Compound	Space group	Method	Result
CaCuOS	P6_3mc	DFT-PBEsol	density of states N(E) averaged over approximately E_F ± 0.2 eV 0.746 states/eV per atom; G_VRH 26.58 GPa; E_VRH 71.70 GPa; elastic constant C11 129.2 GPa; elastic constant C12 72.13 GPa; elastic constant C13 59.74 GPa
V3Ir2	P4/mmm	DFT-r2SCAN	density of states N(E) averaged over approximately E_F ± 0.2 eV 0.931 states/eV per atom